Computed values

Compound  Symmetry  Case  Method  Remark  Result
F_i in a-Ga-Zn-O (Ga:Zn = 1:1)  -  fluoride when the charge is -1, with F bonds of 1.97 Å to Zn, 2.05 Å to Ga and 2.43 Å to a second Zn, Fermi level at the CB minimum, μ_F taken from ½F2  DD-PBE0  a learned potential made the glass; not checked against measurements; one site in one model  defect formation energy, q = -1 -4.15 eV
Ta4N3  I4/mmm, tetragonal  neutral Ta-site vacancy, ordered alloy  PBEsol on r2SCAN geometries  not checked against measurements  E_f (bulk Ta reference) 1.24 eV
one added water molecule (whole or as two hydroxyls) in amorphous In2O3  -  at a site beside a void where it rests at charge 0 as two hydroxyls, with O bonded to In at 2.20 Å, In at 2.23 Å, and O bonded to In at 2.20 Å, In at 2.35 Å, In at 2.42 Å, Fermi level at the conduction band minimum, against water vapour  DD-PBE0  a learned potential made the glass; not checked against measurements, and a related check on crystals missed; without dispersion; one site in one model  defect formation energy, q = 0 -1.24 eV
adsorbed Ta(NH3)I5 species on the N-terminated (10-11) facet of ε-phase TaN  -  -  rev-vdW-DF2  this method missed its lab check; some starts fell apart, so it may be short-lived  formation energy relative to Ta(s), HI(g), NH3(g) and H2(g) -7.83 eV